Simulation summary

When Rh(111) on LaInO3(100) (orthorhombic perovskite structure) is calculated with r2SCAN+rVV10 with HSE06 band edges, the electron barrier is 1.85 eV. When cubic PrHg(110) on a rhombohedral magnesium titanate (01$\bar{1}$2) substrate is calculated with r2SCAN+rVV10 (remark: this method failed a lab check: work of separation), the work of separation is 1.31 J/m². When a film of rhombohedral Te$_{4}$O$_{9}$(0001) on orthorhombic ruthenium diantimonide (110) is calculated with r2SCAN+rVV10 with HSE06 band edges, the valence offset (film less substrate) is -2.56 eV and the conduction offset (film less substrate) is 0.53 eV. We ran r2SCAN with HSE06 band edges on a largely disordered Y$_{3}$Ni gate on amorphous zirconia, with 2 interfacial O atoms per nm² (remark: a learned potential made the glass; doubtful) and found that its hole barrier is 4.414 eV. When rhombohedral Pt$_{2}$Te$_{3}$(0001) on an orthorhombic YCuS$_{2}$(001) substrate is calculated with r2SCAN+rVV10, the shortest distance across is 2.55 Å and the interface dipole is -0.26 eV. When an amorphous Ga$_{0.8}$In$_{0.2}$O$_{1.29}$N$_{0.14}$ gate dielectric on 4H-SiC is calculated with dielectric-dependent PBE0 (remark: a learned potential made the glass), the computed insulator gap is 3.598 eV. When a film of cubic gallium arsenide (110) on tetragonal copper indium sulfide (110) is calculated with HSE, the valence offset (film less substrate) is 0.52 eV. We ran r2SCAN+rVV10 with HSE06 band edges on a film of tetragonal AlInAs$_{2}$(100) [zincblende (110)] on rhombohedral indium monoselenide (0001) and found that its valence offset (film less substrate) is 0.46 eV and its conduction offset (film less substrate) is 0.73 eV. We ran r²SCAN on amorphous Ga0.8Sr0.2O1.4 on GaN (remark: a learned potential made the glass) and found that its insulator density is 4.686 g/cm³ and its insulator's optical permittivity is 3.175. When nickel diarsenide in contact with 4H-SiC(0001) is calculated with r2SCAN with HSE06 band edges (remark: this method failed its lab check), the electron barrier is 1.38 eV and the hole barrier is 1.76 eV. We ran r2SCAN with hybrid band edges on an amorphous Ti$_{0.3}$Si$_{0.7}$O$_{2}$ gate dielectric on 1L-MoS$_{2}$ (remark: a learned potential made the glass; this method failed its lab check) and found that its electron barrier is 1.43 eV and its hole barrier is 3.693 eV. When orthorhombic BiGaO$_{3}$(001) on a tetragonal calcium peroxide (001) substrate is calculated with r2SCAN+rVV10, the work of separation is 0.55 J/m², the shortest distance across is 2.31 Å and the interface dipole is 0.31 eV. We ran r2SCAN+rVV10 on monolayer GaSe on AuAl2(111) and found that its unrelaxed work of separation is 0.377 J/m², its spacing is 2.845 Å, its work function of the contact is 4.410 eV and its change of vacuum level on adding the sheet is -0.351 eV. We ran r²SCAN on a largely disordered Sr$_{3}$Rh gate on amorphous hafnium oxide, with 7 interfacial O atoms per nm² (remark: a learned potential made the glass; this method failed its lab check) and found that its effective work function is 3.347 eV. We ran r2SCAN+rVV10 on BaO-terminated barium stannate (001) (cubic perovskite type) covered by osmium(0001) (remark: the interface didn't stay intact; this method failed a lab check: a work of adhesion's change between two substrates) and found that its work of separation is 0.78 J/m², its work of adhesion (at most twice the metal's surface energy) is 0.78 J/m² and its contact angle is 142 degrees. When hafnium oxide (110) [Pca2$_{1}$] on a rhombohedral zinc metatitanate (10$\bar{1}$4) substrate is calculated with r2SCAN+rVV10, the work of separation is 2.01 J/m², the shortest distance across is 1.85 Å and the interface dipole is -0.88 eV.